DFT (r2SCAN) run on Ag3Ga2InSeS5 (P1) finished: density = 4.913 g/cm³, mean distance to the nearest neighbour = 2.379 Å, lattice constant a = 5.832 Å, lattice constant b = 5.833 Å, lattice constant c = 16.73 Å, mean distance from the In site to its 4 nearest neighbours = 2.506 Å